Simulation summary

## Si2Te (Cmcm)
r²SCAN+rVV10 results
vibrational free energy (50 K): 45 meV/atom
vibrational free energy (100 K): 41 meV/atom
vibrational free energy (200 K): 24 meV/atom
vibrational free energy (298 K): -2 meV/atom
vibrational free energy (600 K): -122 meV/atom
vibrational free energy (1000 K): -339 meV/atom

## NdMg₁₂ (#139)
r2SCAN meta-GGA results
rms displacement at 298 K (Nd, c): 0.105 Å
rms displacement at 298 K (Nd, perpendicular to c): 0.102 Å
rms displacement at 298 K (Mg, c): 0.124 Å
rms displacement at 298 K (Mg, perpendicular to c): 0.118 Å

## MoO₃ (#173)
HSE06 hybrid DFT results
electronic permittivity: 5.17
refractive index: 2.27
birefringence: 0.121
reflectance below the gap: 0.151
electronic polarisability: 6.78 Å³ per formula unit
experiment: MoO3 (Pnma): electronic permittivity = 5.7, refractive index = 2.3

## MoF₃ (#167), for T = 300 K
r²SCAN+U results
lattice thermal conductivity within one 100 nm grain (a): 5.7 W/(m K)
lattice thermal conductivity within one 100 nm grain (b): 5.7 W/(m K)
lattice thermal conductivity within one 100 nm grain (c): 9.4 W/(m K)